Computed values

r2SCAN+D3(BJ) predicts that the (111) surface of dicalcium silicide (space group Fm-3m) (slab thickness = 16.6 Å) (remark: doubtful: it includes the strain energy of another functional's geometry) has a surface formation energy of 0.65 J m⁻².
PBE gives the (11-20) surface of ordered In0.5Al0.5P0.5As0.5 (space group P3m1) (slab thickness = 8.2 Å) an EA of 3.82 eV.
PBE gives a neutral Zn antisite on the Ni site in NiCu2Zn (space group P4/mmm) (pure-element reservoirs, 32-atom supercell) a defect formation enthalpy ΔHf of 0.38 eV.
PBEsol predicts that the (010) surface of CoCuGeSi (space group Pmc2_1) (slab thickness = 5.7 Å) has a near-Fermi-level density of states (DOS, window half-width ≈ 0.2 eV) of 0.761 states/eV per atom.